At the DFT (PBEsol) level, YIn in R-3m shows a DOS near E_F (about ±0.4 eV) of 0.576 states/eV per atom, a polycrystalline shear modulus in the Voigt-Reuss-Hill approximation of 24.58 GPa, a Young's modulus E in the Hill approximation of 65.37 GPa, a maximum zone-centre phonon frequency ω_max of the modelled cell of 168.5 cm⁻¹, an isotropic Poisson ratio (VRH) of 0.330 and a v_L (polycrystal) of 3.815 km/s.